Formula; Space group; Theory; Result
FeGaN2; P3m1; DFT-HSE06; theoretical minimum direct energy gap 2.91 eV
Cs2Sb2Te5Zn; Pnma; HSEsol; net magnetic moment μ 0.0 μB/atom
N4TiZr2; Pnma; DFT-r2SCAN; cell volume per atom 11 Å^3/atom
MoOS3Sr2; P1; DFT-r2SCAN; "largest local moment 1.16 μB; volume magnetization μ0M 0.01 T; abs(P(EF)) 1 %; energy by which FM order is favored over the best competing order -40 meV per magnetic atom"